Calculated properties

1. Ba2Sb2As3P (P1): PBEsol average volume per atom 28 Å^3/atom
2. Ca2Mg2CuP3 (P63/mmc, No. 194), neutral antisite Ca on the Mg sublattice (CaMg), 48-atom cell, from the pure elements: r²SCAN formation energy 0.3 eV